Simulation summary

Task: estimate the HSE06 result for WN2 (P6422).
Answer: theoretical smallest direct gap 1.773 eV

Task: estimate the HSE06 result for the (001) NaO2Cl surface (C2/c, No. 15) (slab thickness = 11.4 Å).
Answer: theoretical smallest direct gap 4.504 eV

Task: estimate the HSE06 result for the (11-20) surface of ZnGaAsS (R3m) (13.7 Å film).
Answer: theoretical smallest direct gap 2.252 eV

Measurements on Al2Sr3O6 (Pa-3) find a band gap of 6.3 eV.
Task: estimate the TASK result for Al2Sr3O6 (I4/mmm, No. 139).
Answer: theoretical smallest direct gap 3.801 eV

Task: estimate the r²SCAN result for the (10-10) Zn2MgF6 surface (P-31m, No. 162) (slab thickness = 4.4 Å).
Answer: theoretical smallest direct gap 5.318 eV

Q: What does PBEsol give for TiCaN2 (Pmmn, No. 59)?
A: The theoretical smallest direct gap is 0.617 eV.

Task: estimate the r²SCAN result for the (11-20) surface of MgPb2SSe2 (P3m1) (6.1 Å film).
Answer: theoretical smallest direct gap 1.227 eV

Task: estimate the HISS+SOC result for the (001) NbBa2Li3N4 surface (C2/c, No. 15) (slab thickness = 19.1 Å).
Answer: theoretical smallest direct gap 2.691 eV

Q: What does r²SCAN give for Al3RhS6 (R-3, No. 148)?
A: The theoretical smallest direct gap is 1.326 eV.

Experimentally, bulk GaAs0.5Sb0.5 (alloy, F-43m) has a band gap of 0.81 eV.
Task: estimate the GW (G0W0@r2SCAN) result for the (110) surface of Ga2AsSb (I-42d) (6.3 Å film).
Answer: theoretical smallest direct gap 1.433 eV

Task: estimate the GW (G0W0@r2SCAN) result for the (001) HfAg2BaSe4 surface (I222, No. 23) (slab thickness = 4.2 Å).
Answer: theoretical smallest direct gap 4.774 eV

Q: What does r2SCAN+D3(BJ) give for an atomically thin sheet of YFBr2 (P6_3/mmc, No. 194) (2-layer slab)?
A: The theoretical smallest direct gap is 4.441 eV.

Task: estimate the HSEsol result for the (001) surface of SrPtH4 (Immm) (7.0 Å film).
Answer: theoretical smallest direct gap 2.964 eV

Q: What does r²SCAN give for the (100) CdSr2As2 surface (Cmc2_1, No. 36) (slab thickness = 6.6 Å)?
A: The theoretical smallest direct gap is 0.639 eV.

Task: estimate the GAM result for the (010) PdK2F3Br surface (Amm2, No. 38) (slab thickness = 14.8 Å).
Answer: theoretical smallest direct gap 0.775 eV

Task: estimate the HISS+SOC result for the (11-20) surface of BaTlSb (P63mc) (9.7 Å film).
Answer: theoretical smallest direct gap 1.074 eV